Simulation summary

Calculations on Al replacing Si (Al<sub>Si</sub>) in Cu<sub>2</sub>SiS<sub>3</sub> (Cmc2<sub>1</sub>) (in the growth environment that most promotes this defect) with r2SCAN with HSE06 band edges yield a formation energy for E<sub>F</sub> in the middle of the band gap of 0.02 eV.
With HSE06, we obtain for the (10-10) surface of Al4Cr2O9 (P-3c1) (ending in O over Al2O2, from the bulk band edges) an electron affinity χ of 2.81 eV.
With r²SCAN, we obtain for the Mn<sub>3</sub>B<sub>4</sub> (112) surface (Immm) (outermost layer B, subsurface MnB) a local magnetic moment of the topmost Mn atoms of 2.83 μ_B.
Calculations on Mg replacing Al (Mg<sub>Al</sub>) in AlGaCu<sub>2</sub>Se<sub>2</sub>S<sub>2</sub> (C2) with r2SCAN with HSE06 band edges yield a (−1/0) defect level above the top of the valence band of 0.10 eV and a (−1/0) defect level below the bottom of the conduction band of 2.07 eV.
With HSE06, we obtain for Sb replacing Sn (Sb<sub>Sn</sub>) in SnLi<sub>2</sub>Se<sub>3</sub> (Cc) a (0/+1) defect level above the top of the valence band of 1.22 eV, a (0/+1) defect level below the bottom of the conduction band of 0.99 eV, a (−1/0) defect level above the top of the valence band of 1.64 eV and a (−1/0) defect level below the bottom of the conduction band of 0.57 eV.
Calculations on C replacing N (C<sub>N</sub>) in h-boron nitride with HSE06 yield a zero-phonon transition energy for electron capture by the q = 0 defect of 3.02 eV, a d<sub>FC</sub> (electron capture, initial charge state 0) of 0.42 eV, an avg. phonon energy (e⁻ capture at q = 0) of 164 meV, a S (Huang–Rhys, lower bound) for e⁻ capture at q = 0 of 2.6, a classical electron capture barrier ΔE<sub>b</sub> (initial charge 0) of 4.05 eV and a free-to-bound emission peak (radiative electron capture, initial q = 0) of 2.60 eV.
Calculations on La on Hf's site next to Si on Hf's site in HfSiO4 (I41/amd) with HSE06 (remark: the host may rearrange around La_Hf–Si_Hf(+1)) yield a M<sub>tot</sub> (q = +1) of 2 μ_B.
Calculations on S replacing Se (S<sub>Se</sub>) in palladium diselenide (P2<sub>1</sub>/c) (in the growth environment that most promotes this defect) with r2SCAN+rVV10 with HSE06 band edges yield a formation energy for E<sub>F</sub> in the middle of the band gap of 0.09 eV.